DFT (r2SCAN) run on Ca2NdNbO6 in Pc, no. 7 (remark: 4f moments left out) finished: net magnetization = 0.00 Bohr magnetons per atom
DFT (r2SCAN) run on Mg3Zn11 in P-6m2 finished: net magnetization = 0.00 Bohr magnetons per atom
r²SCAN0 run on ordered Hf0.875Zr0.125O2 in I-4m2, no. 119 finished: net magnetization = 0.00 Bohr magnetons per atom
DFT (r2SCAN) run on V36Rh17C18Sb in P-6m2, no. 187 finished: net magnetization = 0.00 Bohr magnetons per atom
DFT (r2SCAN) run on NbSn2 in Fddd, no. 70 finished: net magnetization = 0.00 Bohr magnetons per atom
r²SCAN+rVV10 run on Cu2AlBSe4 in I-4, no. 82 finished: net magnetization = 0.00 Bohr magnetons per atom
r²SCAN+rVV10 run on MgPdIn in F-43m, no. 216 finished: net magnetization = 0.00 Bohr magnetons per atom
r²SCAN+rVV10 run on HoAgTe2 in P-42_1m, no. 113 (remark: 4f moments left out) finished: net magnetization = 0.00 Bohr magnetons per atom